First-principles data

Compound & Symmetry & Functional & Reflectance (450 nm) [%] & Reflectance (550 nm) [%] & Reflectance (633 nm) [%] & Reflectance (650 nm) [%] \\
\hline
orthorhombic Mg8RhAg2 & Immm & r2SCAN & 68 & 60 & 57 & 57 \\